{"formula": "O vacancy near the o-Hf₀.₅Zr₀.₅O₂(100)/a-SiO₂ interface", "case": "site 5.9 Å inside orthorhombic Hf₀.₅Zr₀.₅O₂, counted from interface 1, coordinated to 1 Hf and 2 Zr", "xc": "HSE06", "remark": "one site in one model; this method missed its lab check", "vertical level above valence band of orthorhombic Hf0.5Zr0.5O2 (charge +2 to +1) [eV]": 4.81, "ionic relaxation energy in charge state +1 after a vertical transition from charge state +2 [eV]": 1.17, "vertical level above valence band of orthorhombic Hf0.5Zr0.5O2 (charge +1 to +2) [eV]": 2.43, "ionic relaxation energy in charge state +2 after a vertical transition from charge state +1 [eV]": 1.21, "mass-weighted structural difference between the equilibrium geometries in charge states +2 and +1 [amu^½ Å]": 3.7}